{"formula": "NbCrN", "sg": "P4/nmm", "case": "+2.4% biaxial strain in the (001) plane, other dimensions held", "xc": "LAK", "density of states within about 0.2 eV of the Fermi energy [states/eV per atom]": 0.417}
{"formula": "ordered Au3Sn0.5Ge0.5", "sg": "Pmm2", "xc": "r2SCAN+SOC", "computed electronic band gap [eV]": 0.0}